Simulation summary

With r²SCAN, we obtain for the point defect S_N in β-Si3N4 (N site at Wyckoff position 2c (3-fold axis), q = -1) a distance between S and its nearest Si neighbour of 2.03 Å, a radial force constant of the shortest S–Si pair of 17.1 eV/Å², a S–Si distance to the 2nd nearest Si atom of 2.05 Å, a S–Si stretching force constant for the 2nd nearest Si atom of 16.0 eV/Å², a S–Si distance (3rd nearest Si atom) of 3.08 Å and a S–Si stretching force constant for the 3rd nearest Si atom of 0.9 eV/Å².